PBE run on SnPb5S4Se2 [Cmmm] finished: energy of mixing from Pb3S2Se and Sn3S2Se in the I4/mmm structure = -1.061 meV/atom
r2SCAN+rVV10 run on Sn2PbS2Se [Cmcm] (remark: doubtful: the cell and its end members may not have kept one structure) finished: energy of mixing from Pb3S2Se and Sn3S2Se in the I4/mmm structure = -0.005 meV/atom